We ran transition-state theory on rev-vdW-DF2//r2SCAN+rVV10 on the reaction O-H* + Hf(NMe2)4 → O-Hf(NMe2)3* + HNMe2 (Hf(NMe2)4 = tetrakis(dimethylamido)hafnium) at a full inhibitor layer of imidazole (bound by imidazole + OH* → C3H3N2* + H2O; 3.3 per nm²) on amorphous HfO2 with 6.7 OH per nm² (1.19 nm² cell, gas at 10 Pa) (remark: not checked against measurements; one patch of a glass that a learned potential made; with estimated vibrations) and found that its log10 of the site-normalised net rate (s⁻¹) at 150 °C, parallel reactions not considered is 4.1, its log10 of the site-normalised net rate (s⁻¹) at 250 °C, parallel reactions not considered is 4.0 and its log10 of the site-normalised net rate (s⁻¹) at 350 °C, parallel reactions not considered is 2.8. We ran rev-vdW-DF2//r2SCAN+rVV10 on HfCl4 adsorbed on a full inhibitor layer of 1-hexene (bound by BuCHCH2 → C6H11* + ½ H2; 2.7 per nm²) on clean Cu(111) (1.48 nm² cell) (remark: not checked against measurements) and found that its E<sub>ads</sub> of the molecule (negative = bound) is -0.52 eV. When the reaction Ru(chd)(CO)3 → Ru(chd)(CO)2* + CO* (Ru(chd)(CO)3 = tricarbonyl(1,3-cyclohexadiene)ruthenium) at a full inhibitor layer of 3-hexyne (bound by hexyne → C6H9* + ½ H2; 2.8 per nm²) on clean (100)-oriented TiN surface (1.78 nm² cell, gas at 10 Pa) is calculated with transition-state theory on rev-vdW-DF2//r2SCAN+rVV10 (remark: not checked against measurements; from a constrained structure, not a true saddle; with estimated vibrations), the Arrhenius activation energy for reaction from the adsorbed state (250 °C) is 1.35 eV, the lg(k/s⁻¹) for the reaction starting from the adsorbed state, 250 °C is 0.1, the log10 of the backward rate constant (s⁻¹) at 250 °C is 11.2 and the log10 of the forward turnover frequency in s⁻¹ at 250 °C, neglecting the reverse reaction is -11.9. We ran transition-state theory on ωB97M-V//r2SCAN+rVV10 on the reaction O-[C3H9Si]* + Si(NCO)4 → O-Si(NCO)3* + [C3H9Si]NCO at a full inhibitor layer of (dimethylamino)trimethylsilane (bound by SiMe3(NMe2) + H* → SiC3H9* + C2H7N; 2.8 per nm²) on OH-terminated amorphous SiO<sub>2</sub> (4.1 OH nm⁻²) (1.45 nm² cell, gas at 10 Pa) (remark: not checked against measurements; an unconfirmed saddle; one patch of a glass that a learned potential made; the slab has a lower form; with estimated vibrations) and found that its Arrhenius activation energy for reaction from the adsorbed state (250 °C) is 2.37 eV, its lg(k/s⁻¹) for the reaction starting from the adsorbed state, 250 °C is -12.8, its log10 of the backward rate constant (s⁻¹) at 250 °C is -10.7 and its lg of the reactive collision probability at the surface at 250 °C is -23.2. When the reaction C2H5S2* → C2H5S* + S* at a full inhibitor layer of 1,2-ethanedithiol (bound by ethanedithiol → C2H5S2* + ½ H2; 3.4 per nm²) on bare W(110) (1.48 nm² cell) is calculated with RPBE//r2SCAN+rVV10 (remark: r2SCAN+rVV10 missed its lab check on layers' densities and losses; the products may lie far above their lowest places), the reaction energy to the adsorbed products is -0.52 eV. When the reaction HfCl4 → HfCl4* (between the inhibitors) at a full inhibitor layer of (dimethylamino)trimethylsilane (bound by SiMe3(NMe2) → SiC5H14N* + ½ H2; 2.2 per nm²) on clean Ru(10-10) (0.92 nm² cell, gas at 10 Pa) is calculated with transition-state theory on rev-vdW-DF2//r2SCAN+rVV10 (remark: not checked against measurements; from a constrained structure, not a true saddle; its electronic state is in doubt; r2SCAN+rVV10's magnetism here may be an artefact; the top may be a constrained point on the way into the layer; with estimated vibrations), the log10 of the site-normalised net rate (s⁻¹) at 150 °C, parallel reactions not considered is 1.8, the log10 of the site-normalised net rate (s⁻¹) at 250 °C, parallel reactions not considered is 1.3 and the log10 of the site-normalised net rate (s⁻¹) at 350 °C, parallel reactions not considered is 1.0. When an inhibitor layer of hexanethiol (bound by HexSH → C6H13S* + ½ H2) on clean Mo(110) (1.54 nm² cell, 0.7 molecules per nm²) is calculated with r2SCAN+rVV10, the A<sub>vdW</sub>/A<sub>surface</sub>, with A<sub>vdW</sub> the area covered by the molecules' van der Waals spheres is 0.27, the D<sub>max</sub> of the openings in the layer is 8.3 angstrom and the mean top-atom height of the adsorbed molecules above the surface is 5.0 angstrom.